{"formula": "Be2PN3", "sg": "Imm2", "case": "temperature: 300", "xc": "HSE06", "largest eigenvalue of the κ_l tensor at 300 K (HSE06 + BTE) [W/mK]": 315.24, "isotropic average of κ_l at 300 K in the absence of isotopic disorder (HSE06 Boltzmann transport calculation) [W/mK]": 206.53, "four-phonon scattering fraction for heat-carrying phonons at 300 K (BTE, HSE06) [%]": 2.6, "phonon mean free path at 50% cumulative lattice thermal conductivity at 300 K (BTE, HSE06) [nm]": 151.4, "κ_lat (a axis, 300 K, HSE06 BTE) [W/mK]": 315.24, "b-axis lattice thermal conductivity at 300 K (HSE06, phonon BTE) [W/mK]": 153.95}
{"formula": "orthorhombic Cd3Cs2Te4", "sg": "Ibam, no. 72", "case": "temperature: 300", "xc": "HSE06", "largest eigenvalue of the κ_l tensor at 300 K (HSE06 + BTE) [W/mK]": 0.41, "isotropic average of κ_l at 300 K in the absence of isotopic disorder (HSE06 Boltzmann transport calculation) [W/mK]": 0.34, "four-phonon scattering fraction for heat-carrying phonons at 300 K (BTE, HSE06) [%]": 23.6, "phonon mean free path at 50% cumulative lattice thermal conductivity at 300 K (BTE, HSE06) [nm]": 7.2, "κ_lat (a axis, 300 K, HSE06 BTE) [W/mK]": 0.41, "b-axis lattice thermal conductivity at 300 K (HSE06, phonon BTE) [W/mK]": 0.39}
{"formula": "orthorhombic CoNi2KO6", "sg": "Cmcm, no. 63", "case": "temperature: 300", "xc": "HSE06", "largest eigenvalue of the κ_l tensor at 300 K (HSE06 + BTE) [W/mK]": 66.10, "isotropic average of κ_l at 300 K in the absence of isotopic disorder (HSE06 Boltzmann transport calculation) [W/mK]": 44.95, "four-phonon scattering fraction for heat-carrying phonons at 300 K (BTE, HSE06) [%]": 8.8, "phonon mean free path at 50% cumulative lattice thermal conductivity at 300 K (BTE, HSE06) [nm]": 46.5, "κ_lat (a axis, 300 K, HSE06 BTE) [W/mK]": 57.01, "b-axis lattice thermal conductivity at 300 K (HSE06, phonon BTE) [W/mK]": 66.10}
{"formula": "orthorhombic Al5CoTe3O18", "sg": "Cmm2, no. 35", "case": "temperature: 300", "xc": "HSE06", "largest eigenvalue of the κ_l tensor at 300 K (HSE06 + BTE) [W/mK]": 29.87, "isotropic average of κ_l at 300 K in the absence of isotopic disorder (HSE06 Boltzmann transport calculation) [W/mK]": 30.10, "four-phonon scattering fraction for heat-carrying phonons at 300 K (BTE, HSE06) [%]": 1.8, "phonon mean free path at 50% cumulative lattice thermal conductivity at 300 K (BTE, HSE06) [nm]": 115.3, "κ_lat (a axis, 300 K, HSE06 BTE) [W/mK]": 29.81, "b-axis lattice thermal conductivity at 300 K (HSE06, phonon BTE) [W/mK]": 27.92}
{"formula": "KGa5SnP6", "sg": "R3m", "case": "temperature: 300", "xc": "HSE06", "largest eigenvalue of the κ_l tensor at 300 K (HSE06 + BTE) [W/mK]": 18.35, "isotropic average of κ_l at 300 K in the absence of isotopic disorder (HSE06 Boltzmann transport calculation) [W/mK]": 13.96, "four-phonon scattering fraction for heat-carrying phonons at 300 K (BTE, HSE06) [%]": 13.4, "phonon mean free path at 50% cumulative lattice thermal conductivity at 300 K (BTE, HSE06) [nm]": 60.8, "κ_lat (a axis, 300 K, HSE06 BTE) [W/mK]": 18.35, "b-axis lattice thermal conductivity at 300 K (HSE06, phonon BTE) [W/mK]": 18.35}
{"formula": "monoclinic TiO2", "sg": "C2/m, no. 12", "case": "temperature: 300", "xc": "HSE06", "largest eigenvalue of the κ_l tensor at 300 K (HSE06 + BTE) [W/mK]": 9.83, "isotropic average of κ_l at 300 K in the absence of isotopic disorder (HSE06 Boltzmann transport calculation) [W/mK]": 6.93, "four-phonon scattering fraction for heat-carrying phonons at 300 K (BTE, HSE06) [%]": 7.7, "phonon mean free path at 50% cumulative lattice thermal conductivity at 300 K (BTE, HSE06) [nm]": 54.6, "κ_lat (a axis, 300 K, HSE06 BTE) [W/mK]": 3.67, "b-axis lattice thermal conductivity at 300 K (HSE06, phonon BTE) [W/mK]": 9.83, "experimental value": "TiO2 (phase not stated): thermal conductivity = 9 W/(m K) (in the basal plane, 273 K)"}
{"formula": "rhombohedral Pd3ZnO7", "sg": "R-3, no. 148", "case": "temperature: 300", "xc": "HSE06", "largest eigenvalue of the κ_l tensor at 300 K (HSE06 + BTE) [W/mK]": 58.79, "isotropic average of κ_l at 300 K in the absence of isotopic disorder (HSE06 Boltzmann transport calculation) [W/mK]": 43.91, "four-phonon scattering fraction for heat-carrying phonons at 300 K (BTE, HSE06) [%]": 6.0, "phonon mean free path at 50% cumulative lattice thermal conductivity at 300 K (BTE, HSE06) [nm]": 294.6, "κ_lat (a axis, 300 K, HSE06 BTE) [W/mK]": 58.79, "b-axis lattice thermal conductivity at 300 K (HSE06, phonon BTE) [W/mK]": 58.79}
{"formula": "rhombohedral Y2O3", "sg": "R-3c, no. 167", "case": "temperature: 300", "xc": "HSE06", "largest eigenvalue of the κ_l tensor at 300 K (HSE06 + BTE) [W/mK]": 13.35, "isotropic average of κ_l at 300 K in the absence of isotopic disorder (HSE06 Boltzmann transport calculation) [W/mK]": 13.07, "four-phonon scattering fraction for heat-carrying phonons at 300 K (BTE, HSE06) [%]": 3.0, "phonon mean free path at 50% cumulative lattice thermal conductivity at 300 K (BTE, HSE06) [nm]": 95.4, "κ_lat (a axis, 300 K, HSE06 BTE) [W/mK]": 13.35, "b-axis lattice thermal conductivity at 300 K (HSE06, phonon BTE) [W/mK]": 13.35, "experimental value": "Y2O3 (Ia-3): thermal conductivity = 14 W/(m K) (293 K)"}